crystal	space group	case	functional	result
Ni3Ti-type TiPd$_{3}$	-	-	v2-sregTM	density of states within about 0.4 eV of the Fermi level 0.476 states/eV per atom
Sc2PtPdGa4	Amm2	(010) surface, 4.2 Å film	DFT-HSE06	density of states within about 0.2 eV of the Fermi level 0.446 states/eV per atom